{"formula": "α-Al2O3", "sg": "R-3c", "case": "C on Al's site next to Si on Al's site, charge -1, C1 symmetry", "xc": "PBEsol at r²SCAN's lattice", "mean distance from C to 2 O neighbours (for the defect's C) [Å]": 1.430, "mean distance from Si to 3 O neighbours (for the defect's Si) [Å]": 1.624}